Calculations on a neutral Nb atom interacting with a neutral Xe atom in vacuum (lowest electronic state found, the interaction energy over the bare nuclei's repulsion) with scalar-relativistic r2SCAN (remark: not checked against measurements) yield a Coulomb screening function at an internuclear distance of 0.35 Å of 0.0935, a Coulomb screening function at an internuclear distance of 0.4 Å of 0.0735, a Coulomb screening function at an internuclear distance of 0.45 Å of 0.0595, a Coulomb screening function at an internuclear distance of 0.5 Å of 0.0492, a Coulomb screening function at an internuclear distance of 0.6 Å of 0.0341 and a Coulomb screening function at an internuclear distance of 0.7 Å of 0.0232.

With r2SCAN ΔSCF, we obtain for underdense amorphous InGaZnO$_4$ of density 5.53 g/cm³ (defect-free, quenched sample 5) (remark: such values missed their lab check; a learned potential made the glass) a mean O 1s − In 3d core-level binding energy difference minus that of crystalline In$_2$O$_3$ of 0.26 eV, a Δ(ΔBE) vs. crystalline β-Ga$_2$O$_3$ (mean O 1s BE minus mean Ga 2p BE) of -0.21 eV and a mean O 1s − Zn 2p core-level binding energy difference minus that of crystalline ZnO of -0.26 eV.

With PBEsol on r2SCAN geometries, we obtain for an extra Ga atom in organosilicate glass (SiCOH) with one methyl group to three Si (charge 0, mean over cells' lowest sites) (remark: not checked against measurements; the glass is a bond-switching model) an incorporation energy with respect to bulk Ga of 2.73 eV and a solution energy referenced to the isolated Ga atom of -0.33 eV.

Calculations on SiHCl_ad → SiH_ad + Cl_ad on IrSi (011) (Si-terminated, axes b < a < c) with RPBE//rev-vdW-DF2 (remark: not checked against measurements) yield a Δ$_r$E for separately adsorbed species of -0.16 eV.

Calculations on the reaction O-H* + MoOF4 → O-MoF4(OH)* on wurtzite-type CoO(0001) surface with a bridging OH coverage of 5.7 nm⁻² (model of the native oxide of Co) (1.40 nm² cell, gas at 10 Pa) with transition-state theory on optB88-vdW//r2SCAN+rVV10 (remark: r2SCAN+rVV10 missed its lab check on sticking probabilities; a higher saddle may lie on the way; includes a rearrangement of the surface; other bonds change too; this method nearly closes the oxide's gap; with estimated vibrations) yield a log10 of the rate constant from the adsorbed state in s⁻¹ at 250 °C of 3.0.

With PBEsol on HSE06 geometries, we obtain for a defect pair of a missing silicon atom and phosphorus replacing silicon (V$_{Si}$–P$_{Si}$) in 4H-carborundum (4H polytype, charge -1, spin 1, on the hexagonal site of Si and the quasi-cubic site of Si, about Cs symmetry, nucleus: C with 3 Si at 1.82 to 1.83 Å, with the most spin, mean of 2 alike) a ¹³C Fermi contact term a of 47.5 MHz, a b(¹³C) (where A∥ = a + 2b) of 21.8 MHz and an integrated spin magnetization in the atom's Voronoi volume of 0.510 electrons.

Calculations on an O atom (bonded to 4 Hf at 2.06 to 2.81 Å; 4.6 Å into the monoclinic HfO2(010) from the electrode's outer plane) in a stack of TiN(001)/m-HfO$_2$(010)/TiN(001) stack with 7.5 extra O atoms per nm² with LAK ΔSCF on r2SCAN geometries (remark: atoms' shifts narrowly missed their lab check; one small model of the interface; the shift's zero is unsure by a few tenths of an eV) yield an O 1s XPS chemical shift referenced to the average binding energy of sites 3 to 5.5 Å from the metal in monoclinic HfO$_2$(010) of -0.03 eV.

With r2SCAN+rVV10, we obtain for the reaction Sr* + 2 F* + 2 SiH4(g) → Sr vacancy + SrH2(g) + 2 SiH3F(g) at a top Sr atom (originally bonded to 7 F) on (111) surface of SrF$_2$ (1.29 nm² cell) (remark: this method missed its lab check on which materials etch) an overall reaction energy, normalized per atom removed of 9.14 eV.